TlBiCl₆ (C2/m)
functional: vdW-DF3-opt2
density: 4.59 g/cm³

AcNi₄B (P6/mmm)
functional: DFT (r2SCAN)
density: 9.74 g/cm³
energy above competing phases: 40 meV/atom
cohesive energy: 4.99 eV/atom
states at Fermi level: 0.41 per eV per atom

ScTcSi (Pnma)
functional: DFT (r2SCAN)
density: 5.92 g/cm³
energy above competing phases: -63 meV/atom
cohesive energy: 5.76 eV/atom
states at Fermi level: 0.44 per eV per atom

Rh₆AgGe₃Sb (P6̄m2)
functional: DFT (r2SCAN)
density: 10.26 g/cm³
energy above competing phases: 44 meV/atom
cohesive energy: 4.94 eV/atom
states at Fermi level: 0.35 per eV per atom

AcRuSn₂ (Cmcm)
functional: DFT (r2SCAN)
density: 8.80 g/cm³
energy above competing phases: 25 meV/atom
cohesive energy: 4.60 eV/atom
states at Fermi level: 0.38 per eV per atom

Rb₂₆Si₆O₂₅ (P1̄)
functional: DFT (r2SCAN)
density: 3.76 g/cm³
energy above competing phases: 23 meV/atom
cohesive energy: 4.15 eV/atom

AcIr₂B₂ (I4/mmm)
functional: DFT (PBE)
density: 12.65 g/cm³
energy above competing phases: 65 meV/atom
cohesive energy: 6.78 eV/atom
states at Fermi level: 0.34 per eV per atom

Zr₈Pd₄H (P4̄2m), spin-unpolarized
functional: DFT (r2SCAN)
density: 7.89 g/cm³
cohesive energy: 5.45 eV/atom
states at Fermi level: 0.661 per eV per atom

YTa5Ru4 (P4/mmm), no spin
functional: DFT (r2SCAN)
density: 13.54 g/cm³
cohesive energy: 7.29 eV/atom
states at Fermi level: 0.83 per eV per atom

Pt₅Bi (C2/m)
functional: r²SCAN+rVV10
density: 19.32 g/cm³
cohesive energy: 5.51 eV/atom
states at Fermi level: 0.812 per eV per atom

MgMnAu5Zn3 (P63mc)
functional: DFT (r2SCAN)
density: 12.48 g/cm³
energy above competing phases: 10 meV/atom
cohesive energy: 2.97 eV/atom
states at Fermi level: 0.29 per eV per atom

ThNI (P4/nmm)
functional: r²SCAN+D4
density: 7.80 g/cm³

CsBa2Ag6 (P6/mmm)
functional: DFT (r2SCAN)
density: 6.14 g/cm³
cohesive energy: 2.61 eV/atom
states at Fermi level: 0.24 per eV per atom

LaNiH₄ (Cmcm)
functional: DFT (r2SCAN)
density: 5.87 g/cm³
cohesive energy: 3.54 eV/atom
states at Fermi level: 0.17 per eV per atom

HgTiTe₂ (P6₃/mmc)
functional: DFT (r2SCAN)
density: 7.04 g/cm³
energy above competing phases: 22 meV/atom
cohesive energy: 3.02 eV/atom
states at Fermi level: 0.31 per eV per atom

Hf₂Ga (I4/mcm)
functional: r²SCAN+rVV10
density: 12.19 g/cm³
energy above competing phases: -12 meV/atom
cohesive energy: 5.95 eV/atom
states at Fermi level: 0.81 per eV per atom

Zr₃Mn₃SiAs₂ (P6̄2m)
functional: DFT (r2SCAN)
density: 6.87 g/cm³
cohesive energy: 5.00 eV/atom
states at Fermi level: 0.476 per eV per atom

TbBeCl5 (C2/c)
functional: r²SCAN+rVV10
density: 3.03 g/cm³
energy above competing phases: 63 meV/atom

RbKSiF₆ (F4̄3m)
functional: DFT (r2SCAN)
density: 3.16 g/cm³
energy above competing phases: 5 meV/atom
cohesive energy: 4.70 eV/atom

BaPtZn (P6₃/mmc)
functional: r²SCAN+rVV10
density: 8.62 g/cm³
energy above competing phases: -35 meV/atom
cohesive energy: 4.05 eV/atom
states at Fermi level: 0.34 per eV per atom

Pt₂CuZn (P4/mmm)
functional: DFT (r2SCAN)
density: 15.61 g/cm³
energy above competing phases: 2 meV/atom
cohesive energy: 4.60 eV/atom
states at Fermi level: 0.35 per eV per atom

monoclinic Ga₂O₃
functional: r²SCAN+rVV10
density: 5.98 g/cm³
energy above competing phases: -367 meV/atom
cohesive energy: 5.07 eV/atom
observed: density 5.88 g/cm³ (β, X-ray density), cohesive energy 4.94 eV per atom (heats of formation)

Na₃YBr₆ (C2/m)
functional: r²SCAN+rVV10
density: 3.53 g/cm³
cohesive energy: 3.59 eV/atom

Ti₄VHTe₄ (I4/m)
functional: DFT (r2SCAN)
density: 6.37 g/cm³
cohesive energy: 4.21 eV/atom
states at Fermi level: 0.572 per eV per atom